First-principles data

[hybrid DFT (HSE06)] NbWMo₂Si₈ [I4/mmm], neutral vacancy on the Mo sublattice, 24-atom supercell, referenced to the pure elements (remark: doubtful: it includes the strain energy of another functional's geometry): formation energy = 4.76 eV
[DFT (PBEsol)] Al2In2BN2As3 [Pm]: mean distance from In to its nearest neighbour = 2.302 Å, mean distance from Al to its nearest neighbour = 2.046 Å
[hybrid DFT (HSE06)] Sc₂NbPt₉ [P4/mmm], Er substituting for Sc, sublattice concentration 1/4: spin polarisation near the Fermi level = 0.17 %, net spin moment of the cell = 2.992 μB, largest spin moment on one atom = 2.998 μB
[DFT (LDA)] GeS₂ [I4̄2d], Te substituting for S, 5% Te substitution (remark: doubtful: it relaxed to a cell whose proportions differ from the given one's by over 8%): computed widest gap near the Fermi level = 1.526 eV, computed gap between filled and empty levels = 1.526 eV [measured: undoped GeS2 (amorphous): optical gap 3.07 eV (298 K, Tauc gap)]
[hybrid DFT (HSE06)] KAgF₃ [Pnma], (100) surface plane, t_film = 12.3 Å: work function = 6.53 eV
[DFT (r2SCAN)] MnGaGe [P4/nmm], vanadium substituting for Ga, sublattice concentration 1/8 (remark: doubtful): lattice constant a = 4.048 Å, lattice constant c = 5.868 Å, mean distance from the doped site to its 9 nearest neighbours = 2.681 Å, change in volume per atom = 0.525 %
[DFT (r2SCAN)] SrAg₂Te₂ [P3̄m1]: volume = 29.5 Å³ per atom
[r²SCAN+rVV10] Si₂Se, two-dimensional structure: ionization potential = 4.91 eV
[DFT (LDA)] Ni₃P [Cmcm], (001) surface plane, t_film = 16.4 Å: work function = 4.47 eV
[DFT (PBEsol)] Si4CGe3 [P3m1]: volume = 18.3 Å³ per atom
[DFT (PBEsol)] SrRu₂O₆ [P6₃/mcm]: elastic constant C44 = 29.05 GPa, Poisson's ratio (Hill average) = 0.346, longitudinal speed of sound in a polycrystal = 5.286 km/s, transverse speed of sound in a polycrystal = 2.565 km/s, elastic Debye temperature = 360.4 K
[hybrid DFT (HSE06)] Sc₄Pt₂CuZn [R3̄m], (112̄0) surface plane, t_film = 11.5 Å (remark: doubtful: it includes the strain energy of another functional's geometry): surface energy = 1.34 J/m²